DFT results

Within PET-OMat-S+D3(BJ) (machine-learned potential), AgCaTeCl (R$\bar{3}$m, #166) is found to have a lowest optical-branch frequency at the BZ center (negative for an imaginary mode) of 32.72 cm⁻¹.
PbSi5C6 (P31m) was studied in DFT-PBEsol, where its lowest optical-branch frequency at the BZ center (negative for an imaginary mode) equals 156.3 cm⁻¹, its ⟨ε$_{∞}$⟩ equals 8.498, its directionally averaged lattice thermal conductivity κ$_{L}$ at 300 K equals 118.4 W m-1 K-1, its lattice thermal conductivity perpendicular to the c axis at 300 K equals 114.0 W m-1 K-1, its lattice thermal conductivity in the c direction at 300 K equals 127.3 W m-1 K-1 and its average lattice thermal conductivity of the isotopically pure crystal at 300 K equals 123.9 W m-1 K-1.